Relaxed structures from a DFT study of MoO2Br adsorbed on Si-terminated Mo3Si(110) precovered with 20.7 Si per nm²

They can include metastable forms and reference structures, such as a clean host or a free molecule. Learned potentials proposed many of the starting structures, and made any amorphous part.

A slab (BrMo49O2Si52), relaxed in rev-vdW-DF2 with the first 32 atoms held:
104
Lattice="11.9807 0 0 -3.9936 11.2955 0 0 0 25" pbc="T T F"
Si 5.99 0 6
Si 9.984 1.412 6
Si 1.997 2.824 6
Si 5.99 4.236 6
Si -1.997 5.648 6
Si 1.997 7.06 6
Si 5.99 8.472 6
Si -1.997 9.884 6
Mo 0.499 0.706 6.865
Mo 3.494 0.706 6.865
Mo -0.499 3.53 6.865
Mo 8.486 3.53 6.865
Mo 4.493 6.354 6.865
Mo 7.488 6.354 6.865
Mo 0.499 9.178 6.865
Mo 3.494 9.178 6.865
Mo 7.987 0.706 7.729
Mo 5.99 2.118 7.729
Mo 3.994 3.53 7.729
Mo 1.997 4.942 7.729
Mo 0 6.354 7.729
Mo -1.997 7.766 7.729
Mo 7.987 9.178 7.729
Mo 5.99 10.589 7.729
Mo 1.498 2.118 8.594
Mo 10.483 2.118 8.594
Mo 6.489 4.942 8.594
Mo 9.485 4.942 8.594
Mo 2.496 7.766 8.594
Mo 5.491 7.766 8.594
Mo -1.498 10.589 8.594
Mo 1.498 10.589 8.594
Si -0.026 4.209 9.445
Si 3.981 9.856 9.432
Si -3.985 11.29 9.442
Si 3.982 1.401 9.45
Si 7.988 2.858 9.475
Si 4.008 5.639 9.464
Si 7.975 7.026 9.482
Si -0.014 8.47 9.453
Mo 9.432 0.682 10.266
Mo 6.531 0.79 10.279
Mo 5.477 3.492 10.335
Mo 2.55 3.577 10.319
Mo 1.475 6.299 10.267
Mo -1.503 6.398 10.333
Mo -2.544 9.095 10.308
Mo 6.527 9.186 10.301
Mo 1.972 9.156 11.111
Mo -0.007 10.577 11.147
Mo 1.979 0.698 11.156
Mo -0.021 2.084 11.152
Mo 9.939 3.51 11.196
Mo 5.981 6.357 11.203
Mo 3.969 7.705 11.175
Mo 7.986 4.956 11.268
Mo 0.435 4.825 12.033
Mo 4.39 10.482 12.012
Mo 4.431 1.995 12.116
Mo 7.501 10.68 12.124
Mo -0.426 7.833 12.214
Mo 8.433 7.703 12.345
Mo 3.509 4.971 12.357
Mo 7.516 2.109 12.48
Si 6.034 0.053 12.619
Si -2.04 9.836 12.649
Si 9.886 1.261 12.691
Si 2.045 2.865 12.722
Si 1.879 6.919 12.674
Si 5.919 4.124 12.786
Si -1.828 5.752 12.822
Si 6.001 8.655 12.785
Si -0.679 3.18 13.426
Si 3.229 8.855 13.411
Si 0.742 9.542 13.54
Si 3.315 0.393 13.609
Si 0.815 0.942 13.593
Si 8.729 3.942 13.632
Si 4.918 6.652 13.609
Si 7.231 6.003 13.727
Si 8.105 9.468 14.307
Si 8.062 0.071 14.381
Si 1.441 5.022 14.396
Si -1.79 8.034 14.443
Si 5.813 1.984 14.519
Si 4.096 3.517 14.554
Si 6.522 11.206 14.698
Si 0.392 7.228 14.889
Si 1.888 2.727 15.174
Si -1.369 5.273 15.24
Si 1.794 10.916 15.23
Si 8.121 2.338 15.313
Si 3.564 5.728 15.321
Si 5.507 8.931 15.281
Si -1.784 10.389 15.408
Si 10.644 2.874 15.641
Mo 8.1 7.398 15.727
Si 3.283 8.166 15.655
Si 7.651 4.886 15.913
Si 0.394 0.989 16.087
O 9.258 5.636 16.229
O 6.443 8.169 16.399
Si 1.175 8.929 16.604
Br -2.688 8.412 17.731

A slab (BrMo49O2Si52), relaxed in rev-vdW-DF2 with the first 32 atoms held:
104
Lattice="11.9807 0 0 -3.9936 11.2955 0 0 0 25" pbc="T T F"
Si 5.99 0 6
Si 9.984 1.412 6
Si 1.997 2.824 6
Si 5.99 4.236 6
Si -1.997 5.648 6
Si 1.997 7.06 6
Si 5.99 8.472 6
Si -1.997 9.884 6
Mo 0.499 0.706 6.865
Mo 3.494 0.706 6.865
Mo -0.499 3.53 6.865
Mo 8.486 3.53 6.865
Mo 4.493 6.354 6.865
Mo 7.488 6.354 6.865
Mo 0.499 9.178 6.865
Mo 3.494 9.178 6.865
Mo 7.987 0.706 7.729
Mo 5.99 2.118 7.729
Mo 3.994 3.53 7.729
Mo 1.997 4.942 7.729
Mo 0 6.354 7.729
Mo -1.997 7.766 7.729
Mo 7.987 9.178 7.729
Mo 5.99 10.589 7.729
Mo 1.498 2.118 8.594
Mo 10.483 2.118 8.594
Mo 6.489 4.942 8.594
Mo 9.485 4.942 8.594
Mo 2.496 7.766 8.594
Mo 5.491 7.766 8.594
Mo -1.498 10.589 8.594
Mo 1.498 10.589 8.594
Si 3.975 1.393 9.437
Si 0.024 8.497 9.422
Si 0.01 0.026 9.469
Si 8.003 2.829 9.45
Si -0.015 4.213 9.471
Si 4.014 5.662 9.467
Si 7.964 7.042 9.474
Si 3.982 9.855 9.461
Mo 9.437 0.639 10.301
Mo 6.543 0.737 10.294
Mo 5.485 3.47 10.278
Mo 2.515 3.584 10.302
Mo 1.486 6.302 10.286
Mo -1.482 6.388 10.266
Mo -2.535 9.131 10.279
Mo 6.534 9.23 10.296
Mo 1.978 0.72 11.189
Mo -0.005 2.119 11.242
Mo 9.951 3.491 11.199
Mo 7.977 4.907 11.184
Mo 5.985 6.339 11.218
Mo 3.98 7.758 11.22
Mo 1.998 9.173 11.218
Mo -0.019 10.606 11.185
Mo 4.389 2.039 12.025
Mo -0.394 7.877 11.981
Mo 3.611 4.945 12.149
Mo 0.43 4.913 12.169
Mo 8.46 7.67 12.199
Mo 4.435 10.467 12.194
Mo 7.558 10.667 12.215
Mo 7.489 2.114 12.287
Si 5.955 0.082 12.685
Si 9.894 1.308 12.701
Si 5.937 4.06 12.719
Si -1.921 5.737 12.662
Si 6.108 8.562 12.697
Si -1.999 9.77 12.715
Si 2.041 2.987 12.765
Si 2.002 6.852 12.769
Si 4.665 6.827 13.534
Si 3.431 0.417 13.628
Si 0.765 1.08 13.633
Si -0.833 3.273 13.584
Si 8.685 3.875 13.596
Si 7.202 5.983 13.567
Si 0.674 9.364 13.61
Si 3.176 8.88 13.753
Si -0.141 6.765 14.109
Si 4.102 3.206 14.327
Si 5.997 10.651 14.336
Si 7.749 0.354 14.388
Si 8.079 9.047 14.392
Si 9.461 7.014 14.618
Si 6.377 2.521 14.751
Si 0.662 4.656 14.909
Si 5.465 0.22 15.203
Si 10.287 1.637 15.227
Si 4.017 5.375 15.245
Si 5.828 8.399 15.205
Si -2.102 10.452 15.169
Si 1.958 2.734 15.271
Si 2.181 6.909 15.364
Si 6.339 6.132 15.83
Si 8.436 3.166 15.857
Si 0.03 9.71 15.893
Si 0.586 1.003 16.144
Si 8.806 5.478 16.311
Mo -0.149 6.492 16.505
O -0.053 8.411 16.901
O -1.857 5.752 17.278
Br 1.102 4.998 18.085

A slab (BrMo49O2Si52), relaxed in rev-vdW-DF2 with the first 32 atoms held:
104
Lattice="11.9807 0 0 -3.9936 11.2955 0 0 0 25" pbc="T T F"
Si 5.99 0 6
Si 9.984 1.412 6
Si 1.997 2.824 6
Si 5.99 4.236 6
Si -1.997 5.648 6
Si 1.997 7.06 6
Si 5.99 8.472 6
Si -1.997 9.884 6
Mo 0.499 0.706 6.865
Mo 3.494 0.706 6.865
Mo -0.499 3.53 6.865
Mo 8.486 3.53 6.865
Mo 4.493 6.354 6.865
Mo 7.488 6.354 6.865
Mo 0.499 9.178 6.865
Mo 3.494 9.178 6.865
Mo 7.987 0.706 7.729
Mo 5.99 2.118 7.729
Mo 3.994 3.53 7.729
Mo 1.997 4.942 7.729
Mo 0 6.354 7.729
Mo -1.997 7.766 7.729
Mo 7.987 9.178 7.729
Mo 5.99 10.589 7.729
Mo 1.498 2.118 8.594
Mo 10.483 2.118 8.594
Mo 6.489 4.942 8.594
Mo 9.485 4.942 8.594
Mo 2.496 7.766 8.594
Mo 5.491 7.766 8.594
Mo -1.498 10.589 8.594
Mo 1.498 10.589 8.594
Si 3.974 1.388 9.444
Si 4.003 5.661 9.433
Si 7.981 7.049 9.445
Si 0.009 8.477 9.436
Si 0.01 0.024 9.471
Si 7.999 2.823 9.456
Si -0.016 4.216 9.476
Si 3.974 9.861 9.458
Mo 9.448 0.659 10.303
Mo 6.524 0.752 10.309
Mo 5.473 3.46 10.274
Mo 2.501 3.556 10.283
Mo 1.447 6.291 10.309
Mo -1.46 6.401 10.295
Mo -2.544 9.137 10.3
Mo 6.53 9.251 10.32
Mo 5.997 6.386 11.145
Mo -0.043 10.582 11.139
Mo 1.961 0.707 11.212
Mo 9.967 3.511 11.181
Mo 7.973 4.917 11.162
Mo 3.941 7.752 11.18
Mo 1.941 9.16 11.21
Mo -0.015 2.114 11.27
Mo 3.599 4.979 12.042
Mo 4.423 1.999 12.075
Mo 4.374 10.52 12.134
Mo 8.446 7.68 12.166
Mo -0.442 7.869 12.161
Mo 7.496 2.169 12.287
Mo 0.442 4.867 12.262
Mo 7.489 10.626 12.311
Si 5.942 0.039 12.678
Si 9.86 1.32 12.725
Si 5.923 4.136 12.685
Si -1.932 5.748 12.679
Si 5.954 8.551 12.679
Si -2.03 9.85 12.716
Si 2.126 3.012 12.78
Si 2.032 6.884 12.761
Si 7.338 5.97 13.529
Si 4.839 6.498 13.506
Si 3.275 0.45 13.621
Si 0.795 1.13 13.616
Si 8.868 3.866 13.593
Si -0.777 3.168 13.66
Si 3.422 8.796 13.655
Si 0.958 9.316 13.706
Si 0.045 6.537 14.219
Si -2.064 7.87 14.306
Si 7.705 0.355 14.354
Si 5.553 2.112 14.413
Si 3.912 3.844 14.37
Si 7.747 8.876 14.389
Si 5.9 10.76 14.467
Si 0.959 4.401 14.903
Si 2.786 6.438 15.202
Si 5.483 8.448 15.168
Si -1.47 10.053 15.2
Si 2.162 2.368 15.323
Si 7.701 2.688 15.28
Si 10.091 1.804 15.396
Si 1.582 11.114 15.36
Si -3.744 11.024 15.457
Si 9.811 5.917 15.64
Si 7.569 5.1 15.714
Si 5.214 6.139 15.841
Si 0.788 8.605 16.05
O 2.166 7.514 16.408
Mo 0.383 6.155 16.585
O -1.451 6.108 17.15
Br 1.765 4.863 18.215

A slab (BrMo49O2Si52), relaxed in rev-vdW-DF2 with the first 32 atoms held:
104
Lattice="11.9807 0 0 -3.9936 11.2955 0 0 0 25" pbc="T T F"
Si 5.99 0 6
Si 9.984 1.412 6
Si 1.997 2.824 6
Si 5.99 4.236 6
Si -1.997 5.648 6
Si 1.997 7.06 6
Si 5.99 8.472 6
Si -1.997 9.884 6
Mo 0.499 0.706 6.865
Mo 3.494 0.706 6.865
Mo -0.499 3.53 6.865
Mo 8.486 3.53 6.865
Mo 4.493 6.354 6.865
Mo 7.488 6.354 6.865
Mo 0.499 9.178 6.865
Mo 3.494 9.178 6.865
Mo 7.987 0.706 7.729
Mo 5.99 2.118 7.729
Mo 3.994 3.53 7.729
Mo 1.997 4.942 7.729
Mo 0 6.354 7.729
Mo -1.997 7.766 7.729
Mo 7.987 9.178 7.729
Mo 5.99 10.589 7.729
Mo 1.498 2.118 8.594
Mo 10.483 2.118 8.594
Mo 6.489 4.942 8.594
Mo 9.485 4.942 8.594
Mo 2.496 7.766 8.594
Mo 5.491 7.766 8.594
Mo -1.498 10.589 8.594
Mo 1.498 10.589 8.594
Si 3.997 5.645 9.445
Si 3.992 9.871 9.444
Si 0.005 0.009 9.454
Si 3.966 1.389 9.46
Si 8.012 2.859 9.481
Si -0.025 4.214 9.469
Si 7.966 7.023 9.475
Si 0.01 8.485 9.46
Mo 9.447 0.679 10.3
Mo 6.543 0.785 10.271
Mo 5.459 3.47 10.28
Mo 2.513 3.555 10.292
Mo 1.452 6.292 10.285
Mo -1.475 6.417 10.3
Mo -2.545 9.103 10.28
Mo 6.528 9.2 10.311
Mo 3.975 7.721 11.147
Mo 1.954 0.679 11.229
Mo -0.018 2.112 11.214
Mo 9.976 3.544 11.231
Mo 7.979 4.934 11.239
Mo 5.964 6.319 11.177
Mo 2.009 9.17 11.162
Mo 0.005 10.582 11.173
Mo 4.408 2.044 12.145
Mo 4.479 10.477 12.133
Mo 0.431 4.856 12.169
Mo 3.517 4.978 12.188
Mo -0.387 7.804 12.215
Mo 7.524 10.682 12.178
Mo 7.51 2.18 12.322
Mo 8.386 7.74 12.279
Si 6.067 0.109 12.585
Si -1.991 9.726 12.612
Si 9.919 1.356 12.737
Si 2.006 2.889 12.741
Si 5.879 4.116 12.699
Si -1.983 5.862 12.68
Si 1.97 6.953 12.687
Si 6.015 8.519 12.715
Si 3.298 8.871 13.548
Si 0.892 9.57 13.495
Si 3.244 0.46 13.574
Si 8.837 3.938 13.609
Si 7.195 5.957 13.588
Si 4.714 6.625 13.559
Si 0.738 0.975 13.733
Si -0.65 3.175 13.675
Si 8.295 9.548 14.254
Si 5.972 10.573 14.328
Si 7.82 0.29 14.365
Si 5.643 1.77 14.396
Si 3.984 3.516 14.389
Si 1.902 5.043 14.398
Si -0.372 5.93 14.412
Si 8.561 7.269 15.048
Si 0.055 8.086 15.137
Si -1.275 10.017 15.111
Si 2.421 7.352 15.241
Si 10.27 1.587 15.265
Si 7.81 2.564 15.266
Si 1.852 2.763 15.317
Si 6.081 4.564 15.291
Si 1.788 10.869 15.415
Si 9.692 5.145 15.566
Si 6.061 8.604 15.716
Si 4.725 6.636 15.961
Si 0.682 0.464 16.201
O -1.836 10.71 16.54
Mo 8.4 9.218 16.651
O 6.591 9.2 17.221
Br -1.976 7.884 18.039

A slab (BrMo49O2Si52), relaxed in rev-vdW-DF2 with the first 32 atoms held:
104
Lattice="11.9807 0 0 -3.9936 11.2955 0 0 0 25" pbc="T T F"
Si 5.99 0 6
Si 9.984 1.412 6
Si 1.997 2.824 6
Si 5.99 4.236 6
Si -1.997 5.648 6
Si 1.997 7.06 6
Si 5.99 8.472 6
Si -1.997 9.884 6
Mo 0.499 0.706 6.865
Mo 3.494 0.706 6.865
Mo -0.499 3.53 6.865
Mo 8.486 3.53 6.865
Mo 4.493 6.354 6.865
Mo 7.488 6.354 6.865
Mo 0.499 9.178 6.865
Mo 3.494 9.178 6.865
Mo 7.987 0.706 7.729
Mo 5.99 2.118 7.729
Mo 3.994 3.53 7.729
Mo 1.997 4.942 7.729
Mo 0 6.354 7.729
Mo -1.997 7.766 7.729
Mo 7.987 9.178 7.729
Mo 5.99 10.589 7.729
Mo 1.498 2.118 8.594
Mo 10.483 2.118 8.594
Mo 6.489 4.942 8.594
Mo 9.485 4.942 8.594
Mo 2.496 7.766 8.594
Mo 5.491 7.766 8.594
Mo -1.498 10.589 8.594
Mo 1.498 10.589 8.594
Si 7.991 2.828 9.45
Si 0.025 8.495 9.416
Si 0.01 0.023 9.469
Si 3.983 1.397 9.457
Si -0.004 4.207 9.461
Si 4.013 5.65 9.463
Si 7.962 7.04 9.472
Si 3.977 9.862 9.46
Mo -1.478 6.39 10.245
Mo 9.433 0.65 10.296
Mo 6.559 0.763 10.319
Mo 5.491 3.456 10.308
Mo 2.518 3.567 10.318
Mo 1.481 6.289 10.277
Mo -2.541 9.121 10.281
Mo 6.528 9.217 10.299
Mo 1.976 0.701 11.214
Mo -0.008 2.114 11.243
Mo 9.959 3.492 11.154
Mo 7.988 4.902 11.185
Mo 5.982 6.335 11.209
Mo 3.988 7.754 11.206
Mo 1.994 9.173 11.193
Mo -0.017 10.601 11.158
Mo -0.404 7.86 11.98
Mo 4.398 2.018 12.1
Mo 0.435 4.896 12.172
Mo 3.561 4.961 12.179
Mo 8.48 7.646 12.216
Mo 4.444 10.496 12.196
Mo 7.56 10.63 12.203
Mo 7.476 2.158 12.462
Si -1.879 5.761 12.627
Si 5.978 0.07 12.658
Si 9.912 1.292 12.691
Si 5.898 4.122 12.709
Si 1.961 6.9 12.719
Si 6.114 8.546 12.723
Si -1.998 9.746 12.715
Si 2.01 2.966 12.781
Si 4.616 6.807 13.542
Si 3.344 0.369 13.618
Si 0.705 1.061 13.619
Si -0.907 3.265 13.578
Si 8.748 3.986 13.606
Si 7.143 6.025 13.554
Si 3.21 8.903 13.607
Si 0.641 9.429 13.553
Si -0.054 6.769 14.163
Si 6.025 10.681 14.334
Si 3.911 3.503 14.379
Si 8.148 9.094 14.392
Si 7.716 0.188 14.464
Si 5.734 2.117 14.534
Si 9.395 6.966 14.645
Si 0.476 4.592 14.955
Si 5.944 8.445 15.224
Si -1.852 10.233 15.243
Si 10.337 1.603 15.278
Si 1.882 2.75 15.291
Si 2.132 7.528 15.253
Si 1.452 11.117 15.263
Si 7.96 2.542 15.386
Si 3.728 5.626 15.412
Si 6.121 6.112 15.747
Si 8.349 5.109 15.868
Si 0.216 9.052 16.009
Si 0.702 0.847 16.051
Mo -0.833 6.147 16.429
O 9.583 5.096 16.988
O -0.316 7.91 17.111
Br 0.533 4.928 18.185

A slab (Mo48Si52), relaxed in rev-vdW-DF2 with the first 32 atoms held:
100
Lattice="11.9807 0 0 -3.9936 11.2955 0 0 0 25" pbc="T T F"
Si 5.99 0 6
Si 9.984 1.412 6
Si 1.997 2.824 6
Si 5.99 4.236 6
Si -1.997 5.648 6
Si 1.997 7.06 6
Si 5.99 8.472 6
Si -1.997 9.884 6
Mo 0.499 0.706 6.865
Mo 3.494 0.706 6.865
Mo -0.499 3.53 6.865
Mo 8.486 3.53 6.865
Mo 4.493 6.354 6.865
Mo 7.488 6.354 6.865
Mo 0.499 9.178 6.865
Mo 3.494 9.178 6.865
Mo 7.987 0.706 7.729
Mo 5.99 2.118 7.729
Mo 3.994 3.53 7.729
Mo 1.997 4.942 7.729
Mo 0 6.354 7.729
Mo -1.997 7.766 7.729
Mo 7.987 9.178 7.729
Mo 5.99 10.589 7.729
Mo 1.498 2.118 8.594
Mo 10.483 2.118 8.594
Mo 6.489 4.942 8.594
Mo 9.485 4.942 8.594
Mo 2.496 7.766 8.594
Mo 5.491 7.766 8.594
Mo -1.498 10.589 8.594
Mo 1.498 10.589 8.594
Si 3.986 1.385 9.443
Si 0.018 8.49 9.438
Si 3.969 9.874 9.447
Si 0.017 0.036 9.459
Si 7.989 2.842 9.472
Si -0.006 4.222 9.463
Si 4.007 5.635 9.45
Si 7.984 7.036 9.472
Mo 9.417 0.684 10.269
Mo 6.54 0.754 10.319
Mo 5.5 3.481 10.287
Mo 2.514 3.556 10.302
Mo 1.469 6.289 10.292
Mo -1.496 6.418 10.281
Mo -2.559 9.103 10.317
Mo 6.56 9.197 10.268
Mo 3.997 7.757 11.104
Mo 2.005 0.717 11.187
Mo 9.979 3.546 11.167
Mo 6.002 6.392 11.171
Mo 1.995 9.164 11.247
Mo -0.016 10.569 11.157
Mo 0.023 2.161 11.255
Mo 7.992 4.948 11.255
Mo 4.436 2.021 12.043
Mo 7.505 10.71 12.049
Mo 3.597 4.995 12.14
Mo -0.398 7.855 12.059
Mo 4.453 10.476 12.141
Mo 0.436 4.903 12.169
Mo 7.484 2.138 12.393
Si 9.905 1.353 12.648
Mo 8.43 7.774 12.55
Si 5.966 0.057 12.718
Si 5.874 4.14 12.698
Si -1.87 5.836 12.702
Si 2.023 6.892 12.704
Si 6.031 8.599 12.668
Si -2.073 9.805 12.713
Si 2.116 2.982 12.795
Si 3.314 0.455 13.538
Si 0.727 0.9 13.558
Si -0.824 3.242 13.589
Si 8.808 3.898 13.567
Si 4.674 6.626 13.589
Si 3.402 8.774 13.576
Si 0.603 9.47 13.61
Si 7.2 5.917 13.659
Si 0.159 6.66 14.299
Si 6.214 10.746 14.271
Si 7.897 0.263 14.358
Si 5.456 2.401 14.485
Si 3.912 4.289 14.76
Si -2.815 8.7 14.908
Si -2.272 6.452 14.971
Si 6.869 8.56 14.956
Si 5.71 0.067 15.198
Si 1.979 2.971 15.156
Si 10.338 1.703 15.332
Si 7.826 2.563 15.282
Si 0.194 4.518 15.277
Si 2.325 7.477 15.31
Si -1.44 10.543 15.507
Si 5.901 6.534 15.758
Si 0.859 1.026 15.94
Si 7.906 5.068 15.86
Si 0.775 9.365 16.041
Si 3.748 5.9 16.597
